DFT results

Task: estimate the PBEsol result for a rutile cell of 8 TiO2 formula units with 1 Ti replaced with Lu and 1 H inserted interstitially (lowest-energy configuration found, relaxed to zero stress, space group P1, parent rutile axes with a ≤ b) (remark: the same calculation in r2SCAN+rVV10 missed its lab check; undoped rutile TiO2 comes out much too soft).
Answer: soft-mode frequency along a 165 cm-1, soft-mode frequency along b 165 cm-1, soft-mode frequency along c 97 cm-1, soft-mode share of the ionic permittivity along a 0.65, soft-mode share of the ionic permittivity along b 0.59 and soft-mode share of the ionic permittivity along c 0.22

Task: estimate the LDA result for TiO2:Be (rutile, 1 Be_Ti + 1 V_O in 12 f.u.) (lowest-energy configuration found, relaxed to zero stress, space group P1, parent rutile axes with a ≤ b) (remark: the same calculation in r2SCAN+rVV10 missed its lab check; the cell is polar, so this may be a frozen ferroelectric's response; undoped rutile TiO2 comes out much too soft).
Answer: soft-mode frequency along a 190 cm-1, soft-mode frequency along b 93 cm-1, soft-mode frequency along c 56 cm-1, soft-mode share of the ionic permittivity along a 0.10, soft-mode share of the ionic permittivity along b 0.14 and soft-mode share of the ionic permittivity along c 0.11

Q: What does r²SCAN+rVV10 give for a rutile (001) TiO2/SiO2 SL ((m, n) = (2, 2) cation layers, stress σ = 0, SG P-421m, ideal rutile basis, a ≤ b) (remark: this method missed its lab check; functionals disagree on whether it's polar; undoped rutile TiO2 comes out much too soft)?
A: The soft-mode frequency along a is 68 cm-1, the soft-mode frequency along b is 68 cm-1, the soft-mode frequency along c is 391 cm-1, the soft-mode share of the ionic permittivity along a is 0.94, the soft-mode share of the ionic permittivity along b is 0.94 and the soft-mode share of the ionic permittivity along c is 0.88.

Q: What does r²SCAN+rVV10 give for RP-structured Ca2TiO4 (stress-free, space group Pbca, the ideal Ruddlesden-Popper cell's axes a ≤ b) (remark: this method missed its lab check)?
A: The soft-mode frequency along a is 116 cm-1, the soft-mode frequency along b is 116 cm-1, the soft-mode frequency along c is 268 cm-1, the soft-mode share of the ionic permittivity along a is 0.38, the soft-mode share of the ionic permittivity along b is 0.38 and the soft-mode share of the ionic permittivity along c is 0.11.